Calculated properties

When the recoil ejection of SiF2 from the surface of α-cristobalite SiO2(101) with 4.9 F per nm², then modified (O replaced by 2 F: 0.6 per nm²) (outward-normal kick to SiF₂ (2× Si-O surface bonds, Si at −1.00 Å relative to the highest atom), 1.63 nm² cell area, 0 K, one trajectory, 17.87 eV recoil, fragment comprising the kicked atoms and ligands that remained bound to them, less any that dissociated) is calculated with r2SCAN molecular dynamics, the peak retarding force on the leaving fragment is 9.84 eV/Å and the rise of the departing fragment at the peak restoring force is 1.08 Å.